First-principles data

| compound | space group | case | theory | lowest optical phonon frequency at Γ (imaginary shown as negative) [cm^-1] |
|---|---|---|---|---|
| tetragonal CuRuTi | I4mm | - | PET-MAD-S 1.6 (machine-learned potential) | 169.0 |
| cubic SnNb3 | - | ε_[111] = -2%, uniaxial | r2SCAN | 88.03 |